## hexagonal GaN, Zn at the Ga position paired with Cd at the Ga position, charge -1, spin 1/2, about C1 symmetry, nucleus: Ga with 4 N at 1.92 to 1.95 Å, 1.92 Å from the atom with the most spin
DD-PBE0 on HSE06 geometries results
CQ(⁶⁹Ga): 5.18 MHz
spin-up minus spin-down electron count in the atom's Voronoi cell: -0.003 electrons

## β-Ga2O3 (space group #12), Ir at the Ga position, charge +2, spin 1, on the Ga site with 6 O at a mean 2.00 Å, about Cs symmetry, nucleus: Ga with 6 O at 1.91 to 2.11 Å, 3.13 Å from the atom with the most spin, mean of 2 alike
PBEsol on HSE06 geometries results
CQ(⁶⁹Ga): 13.5 MHz
spin-up minus spin-down electron count in the atom's Voronoi cell: -0.002 electrons